Relaxed structures from a DFT study of interstitial C near the interface of amorphous HfO2 on amorphous InGaZn4O7

They can include metastable forms and reference structures, such as a clean host or a free molecule. Learned potentials proposed many of the starting structures, and made any amorphous part.

A periodic cell (CGa22Hf80In22O314Zn88, charge +3, net moment 1 μB), relaxed in HSE06:
527
Lattice="11 11 0 -11 11 0 0 0 26.5684" pbc="T T T"
O -6.59 8.641 0.005
O 4.379 8.585 0.154
O -0.036 7.09 0.549
O 2.99 17.478 0.587
O -0.058 18.074 0.554
O 2.896 6.465 0.694
O -4.181 8.95 0.842
In 1.335 2.477 0.928
O -1.264 9.478 0.868
In 1.439 13.56 0.854
O 6.73 8.948 0.953
Zn 0.149 10.807 1.046
O -1.334 20.335 1.035
Zn -3.621 7.079 1.082
O -9.089 10.06 1.146
Zn -3.723 18.1 1.161
O -4.801 5.531 1.306
Zn -8.081 8.408 1.301
O -4.853 16.529 1.323
O 1.873 9.979 1.386
O -5.807 10.968 1.445
Zn -5.062 12.79 1.39
Zn 5.887 12.779 1.439
O 1.204 4.449 1.471
Zn 2.828 8.356 1.486
O 5.128 10.98 1.51
O 1.313 15.528 1.461
In -2.986 10.498 1.555
In 7.97 10.471 1.594
Zn 4.425 16.984 1.905
Zn 0.153 21.376 1.874
Zn 4.407 6.018 2.001
O -0.145 12.603 2.007
O -0.152 1.437 2.111
Zn -7.627 11.118 2.096
Zn 3.281 11.095 2.15
Zn -0.819 7.899 2.19
Zn -0.899 18.7 2.22
O -3.179 12.424 2.271
O 7.796 12.386 2.319
Zn -5.412 9.174 2.429
Zn 5.445 9.181 2.519
O -8.418 12.847 2.486
O 2.602 12.897 2.471
O 5.352 14.255 2.539
O -5.626 14.195 2.567
O -2.108 4.063 2.712
Zn -4.091 4.348 2.714
O -6.74 7.846 2.727
O -2.13 15.126 2.705
Zn -4.12 15.342 2.724
Ga -1.723 2.301 2.837
O -2.563 7.216 2.768
Ga -1.71 13.365 2.769
O 4.193 7.795 2.888
O -2.655 18.225 2.881
Zn 1.468 5.174 3.207
Zn 1.473 16.217 3.222
O -3.935 9.948 3.536
O 3.446 5.404 3.62
O 6.984 9.945 3.591
O 3.465 16.489 3.6
O 0.11 6.503 3.659
Zn 0.972 12.878 3.731
In -7.273 14.199 3.736
In 3.723 14.243 3.735
O 0.085 17.552 3.655
O -0.347 20.398 3.677
Zn 0.979 1.853 3.803
O -0.742 9.167 3.912
O -7.009 10.564 3.933
O 3.956 10.579 3.991
In -1.961 5.682 4.128
In -2.013 16.662 4.191
O 1.722 3.544 4.435
Zn -2.785 8.656 4.412
Zn -5.215 11.216 4.38
Zn 5.735 11.253 4.408
O 1.719 14.579 4.422
Ga 3.756 18.166 4.441
Zn 7.875 8.557 4.486
O -1.038 12.882 4.495
O -1.044 1.867 4.561
O -3.921 4.873 4.621
Ga 3.593 7.028 4.642
O 2.172 8.352 4.586
O -3.963 15.854 4.64
O 2.279 19.355 4.602
Zn -0.856 10.939 4.728
Ga 0.472 19.024 4.713
Ga 0.388 7.946 4.782
Zn 10.132 10.925 4.787
O -6.013 13.059 5.042
O 5 13.102 5.032
O -9.669 11.332 5.139
O 1.27 11.315 5.092
Ga 2.722 10.029 5.172
Ga -8.211 10.068 5.179
Zn -4.659 14.336 5.528
Zn 6.363 14.374 5.527
O -5.896 7.436 5.627
O -2.713 7.183 5.66
O 5.07 7.411 5.674
O -2.783 18.168 5.7
Zn 1.049 4.698 5.921
O -0.953 4.963 5.864
O -0.994 15.95 5.884
Zn 1.004 15.662 5.951
Zn -1.433 3.073 6.146
Zn -4.472 6.148 6.093
O -2.087 10.421 6.118
O 8.866 10.372 6.095
Zn -1.445 14.039 6.121
Zn -4.528 17.104 6.144
O 2.407 6.099 6.258
O -4.962 10.863 6.353
O 5.995 10.863 6.38
O 2.245 17.029 6.451
O 0.007 18.985 6.473
O 0.084 7.923 6.584
Ga 1.2 1.368 6.691
Ga 1.183 12.333 6.664
O -3.236 13.419 6.747
O 7.765 13.418 6.741
Zn -5.615 8.997 6.76
Zn 5.336 8.988 6.779
Zn -6.326 12.283 6.787
Zn 4.667 12.331 6.777
O 0.476 3.016 6.939
O 3.29 9.502 6.882
O -7.599 9.618 6.871
Ga 7.679 11.504 6.937
O 0.443 13.969 6.933
O -5.656 15.504 6.919
O 5.35 15.535 6.904
Ga -3.303 11.509 6.951
In -1.539 6.569 7.33
In -1.551 17.586 7.334
Zn -0.814 9.561 7.372
O 2.853 12.124 7.406
Zn -0.81 20.58 7.373
Zn 3.69 5.287 7.526
O -8.144 12.175 7.458
Zn 3.678 16.274 7.514
Zn 1.992 7.662 7.566
Zn 1.876 18.537 7.647
O 0.075 0.328 7.709
O 0.128 11.276 7.73
O -3.37 5.53 7.987
O -3.376 16.526 8.003
O -4.654 8.339 8.36
O 6.341 8.344 8.367
In 6.568 14.675 8.445
Ga -8.314 10.449 8.47
Ga 2.665 10.459 8.48
O -5.745 13.017 8.511
O 5.243 13.031 8.509
In -4.421 14.66 8.45
Zn 0.645 3.897 8.745
O -0.326 5.575 8.742
O 7.704 11.253 8.742
Zn 0.648 14.897 8.731
O -0.303 16.601 8.726
O -1.592 19.385 8.743
O -1.609 8.386 8.751
O -3.3 11.257 8.757
O 1.442 20.082 8.77
O 2.611 4.153 8.92
O 3.493 6.893 8.864
O 1.473 9.083 8.854
O 2.61 15.13 8.943
O 3.492 17.891 8.902
Zn 3.325 13.346 9.235
Zn -7.678 13.351 9.217
Ga 0.249 0.92 9.454
Zn -6.361 8.349 9.468
Zn 4.635 8.354 9.484
Ga 0.255 11.923 9.458
In -4.249 6.461 9.617
O -6.803 10.241 9.615
O 4.198 10.252 9.599
Zn -5.256 11.533 9.63
Zn 5.751 11.531 9.61
In -4.262 17.458 9.629
O -0.286 2.591 9.838
In -3.291 9.345 9.804
In 7.714 9.341 9.798
O -8.96 11.732 9.842
O 2.056 11.774 9.839
O -0.303 13.593 9.818
O -5.648 15.899 10.046
O 5.368 15.898 10.044
In -0.066 8.938 10.288
In -0.045 19.947 10.294
O -0.875 10.871 10.39
O 10.118 10.864 10.382
Zn -2.741 12.357 10.436
Zn 8.263 12.356 10.428
O -3.632 14.126 10.417
O 7.377 14.124 10.407
In 3.307 5.512 10.47
Ga -0.722 5.926 10.475
In 3.32 16.499 10.476
Ga -0.716 16.933 10.464
O -2.569 6.119 10.889
O -4.928 7.99 10.86
O 6.068 7.992 10.867
O -2.564 17.122 10.879
O -6.935 13.084 11.046
O 0.518 7.133 11.077
O -4.089 10.982 11.099
O 6.919 10.98 11.085
O 4.089 13.084 11.058
O 0.539 18.133 11.055
Zn -5.434 14.344 11.371
Zn 5.584 14.343 11.375
O -2.068 8.867 11.489
In -7.671 10.978 11.539
In 3.335 10.988 11.538
O -2.059 19.861 11.483
Zn -2.568 4.269 11.64
Zn -2.567 15.274 11.638
O -0.571 4.561 11.726
O -0.569 15.568 11.712
Zn -0.221 2.631 11.794
Zn -0.224 13.637 11.775
O -9.404 9.798 11.933
O 1.601 9.824 11.945
O 2.308 4.601 12.096
O 3.705 6.926 12.064
O 2.307 15.606 12.097
O 3.721 17.899 12.103
Zn 2.051 7.971 12.163
Zn -1.578 10.623 12.236
Zn 9.418 10.616 12.235
Zn 2.065 18.951 12.171
O -1.912 12.609 12.29
O 9.09 12.601 12.289
Zn -8.243 13.67 12.423
Zn 2.762 13.679 12.414
Zn -2.702 7.391 12.55
Zn -2.706 18.388 12.543
Ga -5.824 7.954 12.557
Ga 5.162 7.956 12.571
O -6.296 9.732 12.595
O 4.713 9.745 12.587
Zn -4.638 10.785 12.944
Zn 6.374 10.786 12.932
O 1.026 1.837 13.014
O 1.03 12.851 12.984
Zn 0.566 5.456 13.08
Zn 0.573 16.447 13.075
O -5.854 15.009 13.175
O 5.157 15.016 13.176
O -4.466 7.045 13.437
O 6.533 7.031 13.424
O -7.269 11.945 13.464
O 3.727 11.95 13.466
O -2.809 4.11 13.571
Zn 3.492 5.112 13.627
O -2.815 15.108 13.568
Zn 3.502 16.131 13.624
Zn -9.957 10.876 13.704
Zn 1.042 10.879 13.692
O 1.387 7.136 13.775
O -4.457 12.617 13.785
O 6.549 12.617 13.776
Ga -2.732 13.277 13.85
Ga 8.272 13.278 13.847
O 1.384 18.133 13.782
O -1.455 6.676 13.892
O -0.806 9.989 13.881
O -1.46 17.673 13.888
O -0.797 20.991 13.882
Zn -4.502 5.097 13.979
Zn -4.512 16.087 13.981
Zn -0.258 8.14 14.319
O -3.855 9.604 14.304
O 7.16 9.595 14.286
Zn -0.262 19.133 14.317
O 2.966 3.205 14.434
O 2.971 14.216 14.424
Zn -6.931 10.271 14.622
Zn 4.072 10.271 14.605
O -0.064 15.277 14.643
O -0.056 4.288 14.664
O 4.508 8.213 14.727
Hf -6.183 13.235 14.688
Hf 4.818 13.239 14.674
O -6.5 8.233 14.772
O 2.18 9.745 14.903
O -8.832 9.758 14.919
Hf 1.144 2.709 15.011
Hf 1.147 13.705 14.987
O -1.719 12.532 15.186
O 9.297 12.539 15.179
Hf -1.721 16.264 15.339
Hf -1.714 5.279 15.354
O 3.108 5.772 15.435
Hf 2.567 7.728 15.411
Hf -2.274 10.348 15.373
Hf 8.733 10.341 15.368
O 3.106 16.778 15.441
Hf 2.562 18.732 15.423
Hf 6.499 7.849 15.514
Hf -4.507 7.859 15.535
O -3.733 5.91 15.62
O 0.962 11.879 15.612
O -3.735 16.904 15.617
O -10.036 11.895 15.671
O -6.23 11.7 16.039
O 4.777 11.696 16.021
O -5.87 14.784 16.037
O 5.125 14.779 16.039
O -2.541 8.363 16.116
O -2.539 19.359 16.108
O 0.634 7.964 16.154
O 0.624 18.974 16.156
O -2.789 3.789 16.256
O -2.802 14.779 16.252
O -0.765 10.018 16.618
O -3.472 11.468 16.573
O 7.54 11.472 16.555
O -0.778 21.022 16.638
O 1.853 3.318 16.847
O 1.834 14.32 16.821
Hf -9.713 10.283 16.884
Hf 1.296 10.281 16.855
O -5.62 6.562 17.028
O 5.377 6.556 17.024
O -5.132 9.097 17.048
O 5.865 9.095 17.005
Hf 3.408 4.64 17.099
Hf 3.4 15.624 17.092
O -1.19 17.031 17.133
O -1.182 6.042 17.155
O -8.132 8.753 17.215
O 2.892 8.757 17.195
Hf -2.269 13.074 17.218
Hf 8.749 13.079 17.203
Hf -4.407 4.723 17.365
Hf -0.928 8.063 17.439
Hf -4.401 15.719 17.371
Hf -0.937 19.045 17.435
Hf -5.163 11.063 17.684
Hf 5.849 11.054 17.651
O -0.738 3.51 18.075
O 1.943 11.686 18.083
O -0.744 14.506 18.064
Hf -6.543 7.924 18.189
Hf 4.461 7.923 18.18
O -9.074 11.66 18.166
O -0.853 1.044 18.316
O 2.983 6.207 18.319
O -0.858 12.035 18.304
O 7.246 13.837 18.315
O -3.747 13.861 18.343
O 2.975 17.19 18.314
Hf 0.921 2.302 18.533
Hf 0.913 13.288 18.51
O -6.115 15.24 18.494
O 4.889 15.249 18.497
O 0.31 9.395 18.639
O 0.29 20.389 18.654
O -3.326 5.824 18.765
O -3.315 16.833 18.771
O -2.253 8.665 18.92
O -2.254 19.653 18.929
O -6.33 9.887 18.981
O 4.732 9.867 18.97
O 7.493 11.244 19.013
O -3.52 11.263 19.033
Hf -1.451 5.089 19.182
O -5.906 12.482 19.239
O 5.102 12.473 19.218
O 2.329 14.756 19.234
Hf -1.436 16.08 19.178
O 2.312 3.774 19.274
O 0.328 17.834 19.344
O 0.347 6.864 19.392
Hf 9.37 10.598 19.547
Hf -1.639 10.601 19.565
O -5.382 7.417 19.832
O 5.639 7.414 19.833
Hf 1.885 5.673 20.08
Hf -6.807 14.213 20.082
Hf 4.19 14.205 20.072
Hf 1.875 16.644 20.057
Hf -3.343 7.641 20.247
Hf 1.067 8.749 20.348
Hf -3.8 12.97 20.309
Hf 7.197 12.952 20.265
Hf -3.331 18.62 20.252
Hf 1.044 19.692 20.343
O -2.388 3.624 20.375
O -2.352 14.626 20.398
O 0.631 12.969 20.521
O 0.605 2.005 20.557
O 2.788 7.589 20.607
O 2.401 10.297 20.576
Hf -6.652 10.952 20.592
Hf 4.356 10.953 20.555
O 2.766 18.53 20.6
O -0.076 4.656 20.75
O -0.046 15.649 20.726
O -8.594 10.176 20.824
O -2.021 12.109 20.849
O -1.983 6.4 20.897
O 8.969 12.1 20.851
O -1.99 17.373 20.912
O -0.109 21.34 21.048
O 3.644 5.061 21.128
O -0.118 10.315 21.055
O -5.102 14.397 21.126
O 5.913 14.387 21.116
O -7.717 12.63 21.161
O 3.345 12.646 21.196
O 3.576 15.955 21.199
O -2.643 9.503 21.301
O 8.394 9.485 21.326
O -4.847 11.506 21.441
O 6.17 11.49 21.417
Hf -1.044 2.728 21.577
Hf 4.696 7.392 21.639
Hf -0.984 13.71 21.564
Hf -6.306 7.376 21.665
Hf -9.461 11.7 21.835
Hf 1.59 11.697 21.839
O -6.225 9.416 21.888
O 4.729 9.42 21.906
O -0.015 18.936 22.014
O -4.254 7.92 22.126
O -0.045 7.974 22.079
O 6.75 7.919 22.162
O 1.449 5.946 22.302
O 1.423 16.91 22.324
Hf -0.712 5.893 22.385
Hf -0.754 16.857 22.417
O 5.635 5.849 22.689
O -5.297 5.869 22.676
Hf -4.333 9.989 22.653
Hf 6.632 9.998 22.667
O -3.127 13.514 22.682
O 7.902 13.541 22.731
Hf 9.875 9.891 22.818
Hf -1.096 9.865 22.852
O -0.157 12.123 22.949
Hf 6.554 15.062 22.929
O -0.14 1.285 22.981
O 1.656 9.717 23.023
O 1.732 14.212 22.958
Hf -4.379 15.08 22.952
O 2.034 3.379 23.065
Hf 3.26 4.886 23.13
Hf 2.952 15.624 23.119
O -0.62 3.923 23.23
O -0.71 14.936 23.194
O -2.699 5.483 23.359
O 3.547 7.175 23.365
O -7.437 7.451 23.375
O -2.734 16.548 23.397
O 1.113 20.723 23.353
Hf 1.529 7.713 23.455
O 8.262 10.927 23.504
Hf 1.51 18.667 23.487
O -2.699 10.88 23.562
O 4.666 14.463 23.643
O -6.27 14.505 23.676
O -2.153 8.274 23.811
O -8.656 11.918 23.796
O 2.346 11.986 23.811
O -2.057 19.356 23.871
Hf -3.857 7.069 24.076
Hf -3.886 18.093 24.128
O 5.755 11.603 24.205
Hf 0.757 2.646 24.335
O -5.262 11.615 24.255
O -0.007 6.684 24.494
O -4.872 8.883 24.456
O 6.112 8.909 24.487
Hf 0.553 13.421 24.493
O -0.046 17.776 24.508
Hf -3.225 12.507 24.636
Hf 7.582 12.454 24.647
O -0.18 9.632 24.743
Hf -6.913 12.896 24.821
O 2.469 16.718 24.784
Zn -1.834 4.366 24.864
O 2.515 5.566 24.935
Hf 4.047 12.888 24.866
Zn -1.811 15.115 24.91
Hf 1.855 10.413 25.027
O -3.75 14.616 24.965
O 7.379 14.553 25.02
O -1.433 13.085 25.11
Hf -9.115 10.42 25.211
O -0.615 21.236 25.177
O -5.367 6.099 25.254
O 5.62 6.161 25.272
O 2.185 8.382 25.263
O 2.036 19.403 25.345
Hf -7.043 7.145 25.407
O 9.531 12.422 25.367
Hf 3.87 7.124 25.53
O 2.441 13.922 25.615
O 2.37 2.733 25.724
O -0.076 4.009 25.736
Hf -1.134 8.079 25.651
O -7.3 11.033 25.738
O 3.697 11.015 25.73
O 0.041 15.096 25.725
C 10.296 11.459 25.814
Hf -1.19 19.136 25.752
O 0.593 0.943 25.943
O -2.751 6.883 25.88
Hf -5.373 10.194 25.998
O 0.838 11.894 26.048
O -2.791 18.042 25.964
Hf 5.546 10.136 26.087
Zn -5.061 15.401 26.248
O 7.249 11.311 26.323
O -3.665 11.38 26.296
O -5.849 13.599 26.332
O 5.251 13.561 26.299
Zn 6.016 15.383 26.262
Hf 1.073 5.604 26.402
Hf 1.123 16.659 26.37
